Computed values

[rev-vdW-DF2] Ru(PhEt)(chd) adsorbed on Ru(10-15) precovered with 11.8 H per nm², 1.69 nm² cell, PhEt: ethylbenzene, chd: 1,3-cyclohexadiene (remark: an adsorbate's ring lies on the surface, and has nearly left its metal): net adsorbate charge (Bader partitioning of the electron density) = -0.50 e, change in work function due to adsorption = -1.44 eV, harmonic ν_max of the adsorbate = 3083 cm^-1
[rev-vdW-DF2] CH3CH2I on Ir(111) in the presence of preadsorbed EtCp (1.9 ligands/nm²), lateral cell area: 1.61 nm²: net adsorbate charge (Bader partitioning of the electron density) = 0.18 e, change in work function due to adsorption = -0.20 eV, harmonic ν_max of the adsorbate = 3027 cm^-1
[rev-vdW-DF2] Rh(CH2CHCHCH2)Cp adsorbed on Rh(211) precovered with 7.9 O per nm², lateral cell area: 1.78 nm²: net adsorbate charge (Bader partitioning of the electron density) = 0.33 e, change in work function due to adsorption = -0.65 eV, harmonic ν_max of the adsorbate = 3144 cm^-1